First-principles data

When the (001) surface of SnO2 (space group Pnma) (16.9 Å film) is calculated with DFT-HSE06, the surface energy per unit area is 0.8 J m⁻².
When the Nb2PtAl3 (10-10) surface (space group P63/mmc) (9.0 Å slab) is calculated with DFT-HSE06 (remark: doubtful: it includes the strain energy of another functional's geometry), the surface energy per unit area is 2.1 J m⁻².
When the RuIrCuAl (110) surface (space group P4mm) (10.1 Å slab) is calculated with vdW-DF3-opt1 (remark: doubtful: it includes the strain energy of another functional's geometry), the surface energy per unit area is 2.3 J m⁻².
When the K3BAs2 (110) surface (space group C2/c) (19.0 Å slab) is calculated with DFT-r2SCAN, the surface energy per unit area is 0.3 J m⁻².
When the Zr4Ag3 (100) surface (space group I4/mmm) (6.7 Å slab) is calculated with DFT-PBEsol, the surface energy per unit area is 1.8 J m⁻².
We ran vdW-DF3-opt2 on the (10-10) surface of Y3PdIn2Al3 (space group P-62m) (12.3 Å film) (remark: doubtful: it includes the strain energy of another functional's geometry) and found that its surface energy per unit area is 1.3 J m⁻².
When the Nb4CrSi3 (101) surface (space group I4/mcm) (6.6 Å slab) is calculated with DFT-PBEsol (remark: doubtful), the surface energy per unit area is 2.6 J m⁻².
We ran DFT-HSE06 on the ScPd4Au5 (001) surface (space group P-1) (6.1 Å slab) (remark: doubtful: it includes the strain energy of another functional's geometry) and found that its surface energy per unit area is 1.2 J m⁻².
When the CdGe2O5 (100) surface (space group P-1) (9.7 Å slab) is calculated with SOGGA (remark: doubtful: it includes the strain energy of another functional's geometry), the surface energy per unit area is 1.1 J m⁻².
We ran PET-OMat-S (machine-learned potential) on the (010) surface of AgSbS2 (space group Pnma) (9.6 Å film) and found that its surface energy per unit area is 0.2 J m⁻².
When the InAl3As3Sb (11-20) surface (space group P3m1) (4.2 Å slab) is calculated with DFT-r2SCAN, the surface energy per unit area is 0.5 J m⁻².
We ran DFT-PBEsol on the TiAg2 (10-11) surface (space group P6/mmm) (6.7 Å slab) and found that its surface energy per unit area is 1.4 J m⁻².
When the CaPd2Sn (010) surface (space group Pmmn) (10.2 Å slab) is calculated with DFT-PBEsol, the surface energy per unit area is 1.2 J m⁻².
We ran DFT-HSE06 on the Ca2VIr3 (10-10) surface (space group P63/mmc) (9.5 Å slab) (remark: doubtful: it includes the strain energy of another functional's geometry) and found that its surface energy per unit area is 1.5 J m⁻².
When the Mg3Ir2RhGa3 (10-10) surface (space group P-62m) (6.3 Å slab) is calculated with DFT (LDA) (remark: doubtful: it includes the strain energy of another functional's geometry), the surface energy per unit area is 1.9 J m⁻².
We ran DFT-r2SCAN on the (100) surface of Y4SiGeS2 (space group I-4m2) (14.1 Å film) and found that its surface energy per unit area is 0.8 J m⁻².
We ran DFT-r2SCAN on the (100) surface of RbCuF3 (space group I4/mcm) (11.8 Å film) and found that its surface energy per unit area is 0.4 J m⁻².
We ran DFT-PBEsol on the (100) surface of Zr3GaO (space group Cmcm) (5.2 Å film) and found that its surface energy per unit area is 2.0 J m⁻².
We ran PBEsol+SOC on the (110) surface of Co4Ni3 (space group Immm) (4.0 Å film) and found that its surface energy per unit area is 2.4 J m⁻².
When the ScNiGa2 (010) surface (space group Cmcm) (18.9 Å slab) is calculated with DFT-r2SCAN, the surface energy per unit area is 1.5 J m⁻².
We ran HISS on the (11-20) surface of Mg2NiSi (space group P63/mmc) (8.2 Å film) (remark: doubtful: it includes the strain energy of another functional's geometry) and found that its surface energy per unit area is 1.2 J m⁻².
When the Zr8NO2 (10-10) surface (space group P-3m1) (5.8 Å slab) is calculated with HSE03 (remark: doubtful: it includes the strain energy of another functional's geometry), the surface energy per unit area is 1.6 J m⁻².
We ran DFT-r2SCAN on the CaCuSb (11-20) surface (space group P63/mmc) (6.6 Å slab) and found that its surface energy per unit area is 1.0 J m⁻².
We ran MS0 on the Ti3Fe2Al (101) surface (space group P4/mmm) (5.6 Å slab) (remark: doubtful: it includes the strain energy of another functional's geometry) and found that its surface energy per unit area is 2.6 J m⁻².
When the (11-20) surface of RbLaS2 (space group R-3m) (6.4 Å film) is calculated with WC, the surface energy per unit area is 0.8 J m⁻².
We ran DFT-PBEsol on the Zr6C3O2 (110) surface (space group C2/m) (4.7 Å slab) and found that its surface energy per unit area is 2.6 J m⁻².
When the MgCdHgS3 (010) surface (space group Imm2) (10.3 Å slab) is calculated with DFT (LDA) (remark: doubtful: it includes the strain energy of another functional's geometry), the surface energy per unit area is 0.5 J m⁻².
When the MoPt5Cu4 (110) surface (space group P4/mmm) (3.9 Å slab) is calculated with vdW-DF-cx (remark: doubtful: it includes the strain energy of another functional's geometry), the surface energy per unit area is 2.6 J m⁻².
We ran HISS on the BaAg2InSe4 (100) surface (space group I-42m) (10.8 Å slab) (remark: doubtful: it includes the strain energy of another functional's geometry) and found that its surface energy per unit area is 0.4 J m⁻².
We ran DFT-r2SCAN on the VIr3 (0001) surface (space group P63/mmc) (6.5 Å slab) and found that its surface energy per unit area is 2.8 J m⁻².
We ran DFT-PBEsol on the BaMgAsF (100) surface (space group P4/nmm) (13.1 Å slab) and found that its surface energy per unit area is 0.8 J m⁻².
We ran DFT-HSE06 on the Ti7Ni6 (10-11) surface (space group R-3m) (4.1 Å slab) (remark: doubtful: it includes the strain energy of another functional's geometry) and found that its surface energy per unit area is 2.4 J m⁻².